Sr3BiRhO6 [R-3c], at 300 K; r²SCAN; frequency below which phonons contribute 50% of κ_L in 100 nm grains 65 cm^-1; frequency below which phonons contribute 90% of κ_L in 100 nm grains 220 cm^-1